DFT results

Task: estimate the LAK on r2SCAN geometries result for an O atom (bonded to 1 In, 1 Ga and 2 Zn; 3.18 Å from the defect) at an O vacancy (charge 0; the missing O was bonded to 1 Ga and 2 Zn; nearest metals Ga at 1.5 Å, Zn at 1.5 Å, Zn at 2.2 Å, Ga at 3.2 Å and Ga at 3.6 Å) in amorphous form of InGaZnO₄ (remark: such values missed their lab check; a learned potential made the glass).
Answer: ¹⁷O quadrupole coupling constant (C_Q) 2.60 MHz

Task: estimate the r2SCAN+rVV10 result for the reaction Al-O + NH3 → Al-NH2 + H-O of one molecule with one Al-O bond in amorphous Zr₂Al₂O₇ network (one site chosen for a low-lying TS, bond length 1.85 Å, attacked Al neighbors: 5 O, leaving O neighbors: 1 Al + 3 Zr, angles to the bond: 91°, 101°, 110°) (remark: this method missed its lab check on reaction energies; a learned potential made the glass; other bonds change too; the search is unsure in glasses with a metal; the attacked bond doesn't fully break).
Answer: overall reaction energy from the free gas molecule and guest-free glass to the product (negative if downhill) 0.71 eV

Task: estimate the ωB97M(2)//PBE0-D3(BJ) result for the gas-phase reaction TeF2 + NH3 → TeF(NH2) + HF (remark: not checked against measurements; the barrier from the reactants' complex may be much higher).
Answer: ΔH‡ (298 K), one step, relative to separated reactants 65.4 kJ/mol

Task: estimate the CCSD(T)//ωB97X-D3(BJ) result for the gas-phase dissociative ionization e⁻ + Te(SiMe3)Cl → Te(SiMe3) + Cl⁺ + 2 e⁻ (remark: not checked against measurements).
Answer: 0 K thermochemical threshold energy 15.46 eV